First-principles data

[DFT (PBEsol)] zincblende Si0.5Ge0.5, He hopping between interstitial positions, an ordered alloy, path: the lowest for long-range travel, charge 0 (remark: not checked against measurements): migration energy ΔEm = 0.65 eV
[LAK with a full core hole on r²SCAN geometries] amorphous In-Ga-Zn oxide (In:Ga:Zn = 1:3:6), O atom (neighbours Ga at 1.78 Å (which has 4 O), Zn at 1.91 Å (4 O), In at 2.08 Å (6 O)), defect-free, quenched sample 2, 1 eV broadening, energy scale calibrated to ZnO's measured peak (remark: not checked against measurements; a learned potential made the glass): O K-edge absorption cross section at the 1st of 3 peaks = 0.86 Mb, O K-edge XAS peak cross-section (peak 2 of 3) = 0.78 Mb, σ_abs at the 3rd of 3 O K-edge peaks = 0.55 Mb
[scalar-relativistic r²SCAN] two-atom system of uncharged Ne and Zr in free space, lowest electronic state found, the interaction energy over the bare nuclei's repulsion (remark: not checked against measurements): screening function φ(0.2 Å) = 0.265, screening function φ(0.25 Å) = 0.208, screening function φ(0.3 Å) = 0.163, screening function φ(0.35 Å) = 0.129, screening function φ(0.4 Å) = 0.105, screening function φ(0.45 Å) = 0.0865
[HSE06 hybrid DFT] InGaZnO4 (P2/m), P on O's site, with its cations ordered, on the O site with 2 Ga + 2 Zn neighbours at a mean 2.03 Å, net spin 1 μB at charge +2 and 0 μB at charge +1 (remark: one charge is never the lowest (negative U)): trap level Et − Ev (+1/+2) = 1.27 eV, trap depth Ec − Et (+1/+2) = 1.75 eV
[r²SCAN-D4//ωB97X-D3(BJ)] gas-phase electron-impact dissociative ionization e + TeO2F → TeO2⁺ + F + 2e (remark: not checked against measurements): thermochemical reaction threshold ΔE(0 K) = 13.27 eV
[LAK + Boltzmann transport with a constant relaxation time] NiPdTe (Pnma), r2SCAN structure, axes b < c < a (remark: the same calculation in r2SCAN missed its lab check on Hall coefficients for a constant mean free path): ordinary Hall coefficient R0 at 295 K in a weak field parallel to a (negative for electron-like carriers) = -0.614 ×10⁻¹⁰ m³/C, ordinary RH at 295 K (H ∥ b, low-field limit, negative if electron-like) = -4.94 ×10⁻¹⁰ m³/C, ordinary Hall resistivity per unit field ρH/B at 295 K for weak B along c (negative for electron-like conduction) = 4.36 ×10⁻¹⁰ m³/C, orientationally averaged weak-field ordinary Hall coefficient at 295 K = -0.397 ×10⁻¹⁰ m³/C
[r²SCAN-D4//ωB97X-D3(BJ)] gas-phase ion-pair formation e⁻ + Si(NH2)(NMe2) → Si(NH2)⁺ + NMe2⁻ + e⁻ (remark: not checked against measurements): thermochemical reaction threshold ΔE(0 K) = 10.10 eV
[DFT (PBEsol)] hcp Ru (P63/mmc), Sn on Ru's site next to a vacancy of Ru, in the lowest form on its migration path (remark: a rival form or path lies close; this method missed its lab check): Ω_rel = 1.6 Å3
[PBE0-D3(BJ)//ωB97X-D3(BJ)] the gas-phase dissociation Si(GeH3)(OMe)3 → Si(GeH3)(OMe)2 + OCH3 (remark: not checked against measurements): BDE at 0 K = 4.74 eV
[DFT (PBEsol)] cation-deficient wurtzite Zn0.67Mg0.33O with 4.17% of cation sites vacant to compensate Sn on 4.17% of cation sites, stress-free, one quasi-random Zn28Mg16Sn2O48 cell, single domain (remark: the same calculation in r2SCAN+rVV10 missed its lab check): piezoelectric coefficient d31 = -23.0 pm/V, piezoelectric coefficient d15 = -9.1 pm/V
[r²SCAN+rVV10] otherwise H-saturated Si(001)(2×1) containing rebonded SB steps, reaction SnH4(g) → SnH3* + H* (dissociative adsorption) at two neighbouring rebonded atoms at a step's foot (bare Si and bare Si), 4.73 nm² cell: zero-point vibrational energy (ZPVE) correction to the reaction energy of the product relative to the separated reactants = 0.07 eV
[r²SCAN+rVV10] Cu2O(100) with bridging OH at an areal density of 5.6/nm², standing in for copper's native oxide, full inhibitor layer of butanethiol (bound by BuSH + OH* → C4H9S* + H2O), 1.43 nm² cell, 5.6 molecules per nm² (remark: this method missed its lab check on layers' densities and losses): mean per-molecule reaction energy (ΔE) = -1.31 eV, reaction energy for refilling the vacancy left by the most weakly bound molecule = -1.48 eV
[PBEsol + Boltzmann transport with electron-phonon scattering] orthorhombic SrPb (Cmcm), axes c < a < b (remark: the same calculation in r2SCAN missed its lab check): electron-phonon resistivity at 295 K along [100] = 37.0 μΩ·cm, b-axis phonon-limited resistivity at 295 K = 68.1 μΩ·cm, electron-phonon resistivity at 295 K along [001] = 25.0 μΩ·cm, electron-phonon resistivity ρe-ph at 295 K (inverse of the orientationally averaged conductivity) = 36.7 μΩ·cm, EMFP at 295 K (ρλ product / phonon-limited resistivity) = 8.33 nm
[r²SCAN+rVV10//rev-vdW-DF2] the reaction CH3N* → CH3* + N* on N-terminated ε-TaN(10-11) (remark: not checked against measurements): reaction energy E_rxn, non-interacting separate adsorbates = -0.34 eV
[r²SCAN+rVV10] non-polar orthorhombic (Pbcn) HfO2 with Mg on 6.25% of the cation sites and compensating vacancies on 3.12% of the O sites, stress-free, one quasi-random Hf30Mg2O62 cell: crystal volume per cation-sublattice site = 35.74 Å3
[LAK with a full core hole on r²SCAN geometries] a-In–Ga–Zn–O with cation ratio In:Ga:Zn = 1:1:2, O atom (neighbours Zn at 1.89 Å (which has 4 O), Zn at 1.93 Å (4 O), Zn at 2.04 Å (4 O), Zn at 2.40 Å (5 O)), defect-free, quenched sample 2, 1 eV broadening, energy scale calibrated to ZnO's measured peak (remark: such values missed their lab check; a learned potential made the glass): O K-edge absorption onset at a cross section of 0.25 Mb = 531.88 eV, O K-edge XAS intensity-weighted average energy (IWAE, 528–548 eV) = 538.42 eV, position of the 1st of 3 absorption peaks at the O K edge = 535.3 eV, O K-edge NEXAFS peak energy (2nd peak out of 3) = 541.4 eV, photon energy at the 3rd of 3 O K-edge absorption maxima = 545.9 eV
[HSE06 (relaxed in HSE06)] F_O defect in a-In-Ga-Zn-O with a cation ratio of In:Ga:Zn = 1:3:2, at an O site originally bonded to Ga at 1.84 Å, Zn at 1.98 Å, Ga at 2.01 Å, Zn at 2.16 Å, Fermi level at the conduction band minimum, against ½F2 and ½O2 (remark: a learned potential made the glass; not checked against measurements; one site in one model): ΔEf (charge +1) = -0.06 eV, ΔEf (charge -1) = 0.90 eV
[transition-state theory on optB88-vdW//r²SCAN+rVV10 (no better than guessing on published processes)] bare Cu(111) versus amorphous SiO2 with 4.1 OH per nm², initial uptake of HfI4 after the inhibitor (dimethylamino)trimethylsilane (100 Pa; a full layer wherever it stays), precursor at 10 Pa (remark: r2SCAN+rVV10 missed its lab check on sticking probabilities; first steps on ideal surfaces, not a film's selectivity; one patch of a glass that a learned potential made; the reference surface relaxed to a lower form; the slab has a lower form; this approach missed its lab check on selectivity; uptake on Cu(111) may be too high; uptake on SiO2 may be too high): log10(R_Cu(111)/R_SiO2) for uptake at 150 °C = 21.8, log10(R_Cu(111)/R_SiO2) for uptake at 250 °C = 18.6
[r²SCAN-D4//ωB97X-D3(BJ)] gas-phase reaction MoOCl4 + SiF(OSiH3)3 → Mo(OSi(OSiH3)3)Cl4F, second reactant: a molecular model of a fluoride; surface modeled: silica (remark: not checked against measurements): enthalpy barrier at 298 K with respect to the free reactants on the singlet potential energy surface = 103.7 kJ/mol
[r²SCAN + T-matrix and Boltzmann transport] 4H-SiC (P63mc), Co on C's site, 4H polytype, quasi-cubic (k) C site, charge +1, Co relaxed off the site, like an interstitial beside a vacancy, no free-carrier scattering, averaged over directions (remark: this method missed its lab check on dopants that give free carriers; the defect's scattering is probably a little low): critical defect density nc for a 10% loss of lattice thermal conductivity (LTC) at room temperature = 2.1e+18 cm⁻³, critical defect density nc for a 50% loss of lattice thermal conductivity (LTC) at room temperature = 3.2e+19 cm⁻³
[B2GP-PLYP-D3(BJ)//ωB97X-D3(BJ)] gaseous SCl2, name: sulfur dichloride (remark: not checked against measurements): IE_v = 9.49 eV, vertical EA = 0.33 eV, anion vertical detachment energy = 3.68 eV
[ωB97M-V with measured sublimation enthalpies and rev-vdW-DF2's formation energy of the solid] reaction Ti(C6H6)2(g) + 6 AlH(CH3)2(g) → TiAl(s) + 5 Al(CH3)3(g) + 3/2 C6H6(g) (remark: this method missed its lab check): change in enthalpy on reaction, ΔH, at 298 K = -5.33 eV
[r2SCAN meta-GGA] α-elemental tantalum, Rh_{Ta} (remark: the same calculation in PBEsol missed its lab check): Ω_rel = -5.4 Å3, formation energy sensitivity to equibiaxial tensile strain in the (110) plane, ∂E_form/∂ε = 66 meV/%, dE_f/dε (uniaxial stress ∥ [100], tensile ε > 0) = 17 meV/%
[scalar-relativistic ωB97M-V] two-atom system of uncharged Sr and Cd in free space, lowest electronic state found, relative to the separate atoms (remark: not checked against measurements): E_int at R = 0.3 Å = 10805.9 eV, E_int at R = 0.35 Å = 7382.7 eV, E_int at R = 0.4 Å = 5192.6 eV, E_int at R = 0.45 Å = 3660.0 eV, E_int at R = 0.5 Å = 2661.5 eV, E_int at R = 0.6 Å = 1523.7 eV
[DFT (PBEsol)] platinum (Pt), B hopping between interstitial positions, path: the lowest for long-range travel: migration energy ΔEm = 1.34 eV
[r2SCAN meta-GGA] oxygen vacancy near the a-HfO2/a-InGaZn4O7 interface, 6.6 Å into the amorphous InGaZn4O7 from interface 2, total charge 0, reaction: the O vacancy + H2 → 2 H on its cations (remark: one path at one site in one model; not checked against measurements): Ea (forward) = 0.80 eV, ETS − EFS = 1.29 eV, reaction energy ΔEr (EFS − EIS) = -0.50 eV
[rev-vdW-DF2] Mo(CH3NCH2)(N(CH3)2)3 adsorbed on Mo(110): longest C-N bond length in the adsorbate = 1.48 Å
[HSE06 hybrid DFT] magnesium monoxide (MgO), Bi_{Mg}: nearest-neighbour Bi–O distance, charge state +3 = 2.07 Å, magnitude of the Bi displacement from its lattice site for defect charge +3 = 0.00 Å, nearest-neighbour Bi–O distance, charge state +2 = 2.17 Å, magnitude of the Bi displacement from its lattice site for defect charge +2 = 0.01 Å, nearest-neighbour Bi–O distance, charge state +1 = 2.26 Å, magnitude of the Bi displacement from its lattice site for defect charge +1 = 0.00 Å
[CCSD(T)//ωB97X-D3(BJ)] the gas-phase dissociative electron attachment e⁻ + EtC≡CEt → CH3CH2CC + C2H5⁻, parent molecule: 3-hexyne (remark: not checked against measurements): thermochemical reaction threshold ΔE(0 K) = 5.51 eV
[rev-vdW-DF2] unmodified WO3(001) in the monoclinic phase, ordered monolayer of the carboxylic acid C11H5F17O2 (R-COOH → RCOO* + H*, R = 1H,1H,2H,2H-perfluorodecyl, H* on a surface anion), 1.84 molecules per nm², 1 per cell (remark: this kind of calculation missed its lab check; protons moved, so the layer isn't quite the equation's product): height of the monolayer's topmost atom above that of the uncoated surface, excluding hydrogen atoms = 7.6 Å
[scalar-relativistic CCSD(T)] two-atom system of uncharged Ne and Cu in free space, lowest electronic state found, relative to the separate atoms (remark: not checked against measurements): E_int at R = 0.15 Å = 9822.8 eV, E_int at R = 0.2 Å = 5586.2 eV, E_int at R = 0.25 Å = 3527.1 eV, E_int at R = 0.3 Å = 2373.0 eV, E_int at R = 0.35 Å = 1593.0 eV, E_int at R = 0.4 Å = 1093.9 eV
[rev-vdW-DF2//r²SCAN+rVV10] SF6 adsorbed on fluorinated monoclinic HfO2(-111), with 18.3 F per nm², coverage 0.76 per nm², intact (remark: not checked against measurements; the surface is metastable, as it has a lower form): adsorption energy (negative if bound) = -0.20 eV